When the Ti-decorated Σ9 (114)[1-10] symmetric tilt grain boundary in bcc W (solute coverage 1.17 atoms/nm²) is calculated with RPBE (remark: the same calculation in r2SCAN missed its lab check), the segregation energy from its most stable site in bulk W (negative if bound) (most stable site) is -0.44 eV.